DFT results

* scission of surface-bound CH3OH into surface-bound CH3 and OH on Mo(321) predosed with F to 10.8 atoms/nm², supercell area of 1.11 nm²: rev-vdW-DF2 (remark: not checked against measurements) energy change of the surface reaction, each species adsorbed on its own -0.94 eV
* Ti interstitial in a-Zr41Si11N48, optimized from starting points in the largest free-volume pockets, avg. over sites: PBEsol on r2SCAN geometries (remark: the same calculation in r2SCAN missed its lab check; a learned potential made the glass; the electronic state varies in some hops; single hops understate the barrier to diffusion) smallest single-jump activation barrier 1.19 eV
* otherwise H-saturated Si(110), reaction Si2H6(g) → SiH3* + SiH3* (dissociative adsorption) at two top atoms that face each other across a trough (bare Si and bare Si), 1.25 nm² supercell: rev-vdW-DF2//r2SCAN+rVV10 (remark: not checked against measurements) E_ads before reaction (negative = bound) -0.29 eV, reaction energy from separated reactants to product -2.37 eV
* α-cristobalite SiO2(101) slab bearing 4.9 single silanols (≡Si-OH) per square nanometer of surface, band of the O-H stretch of weakly hydrogen-bonded OH bonded to Si (one mode per cell) at the reacting site after the step O-SiMe3* + SiH2Cl2 → O-SiH2Cl* + SiMe3Cl (earlier: SiMe3(NMe2) binds at O-H and loses NMe2 as HNMe2), 1.6 nm² surface cell: r2SCAN+rVV10 (remark: such values missed their lab check in r2SCAN+rVV10; the product may have lower forms; rough for a hydrogen-bonded group) Morse-corrected vibrational frequency 3547 cm⁻¹
* individual Os atom on the (111) surface of Ni: transition-state theory on r2SCAN+rVV10 with RPBE's prefactor (remark: this method missed its lab check on barriers) surface-diffusion hop rate per path, lowest-barrier direction, 25 °C 5.6e+10 s⁻¹
* Ni2Al3 (P-3m1), K migration by the vacancy mechanism, on Al's site, paired with a vacancy of Al: PBEsol on r2SCAN geometries (remark: the same calculation in r2SCAN missed its lab check; an upper bound) Q at fixed vacancy concentration -0.05 eV
* H interstitial in 2:2:1 (In:Ga:Zn) amorphous In-Ga-Zn oxide, 168-atom model no. 2, EF = E_CBM, chemical potential from ½H2: DFT-r2SCAN (remark: a learned potential made the glass; the activation energy is too high, to judge by measurements) E_f + Em (lowest formation energy, long-range migration barrier), q = +1 -0.09 eV
* Ga3AlP4 (P-43m), Nb on Al's site, an ordered alloy: DD-RSH-CAM nearest-neighbour Nb–P distance, charge state +2 2.39 angstrom, off-center displacement of Nb (charge state +2) 0.02 angstrom, nearest-neighbour Nb–P distance, charge state +1 2.41 angstrom, off-center displacement of Nb (charge state +1) 0.02 angstrom, nearest-neighbour Nb–P distance, charge state 0 2.44 angstrom, off-center displacement of Nb (charge state 0) 0.01 angstrom